Simulation summary

Formula; Space group; Case; Method; Result
TiNbCo4Al2; Pmm2; -1% uniaxial strain along [001]; DFT-PBEsol; "distance from titanium to the furthest atom in its first coordination sphere 2.733 Å; mean transverse normal strain 0.410 %"
monoclinic TiIrCo2Si4; Pm; at a pressure of 8 GPa; DFT-PBEsol; "distance from titanium to the furthest atom in its first coordination sphere 2.759 Å; volumetric strain -3.696 %"
monoclinic Ti3PtSi4; Pm; -3% uniaxial strain parallel to [001]; DFT-r2SCAN; "distance from titanium to the furthest atom in its first coordination sphere 2.740 Å; mean transverse normal strain 0.983 %"
orthorhombic TiSnS4; Imma; -1% uniaxial strain parallel to [010]; DFT-PBE; "distance from titanium to the furthest atom in its first coordination sphere 2.499 Å; mean transverse normal strain 0.253 %"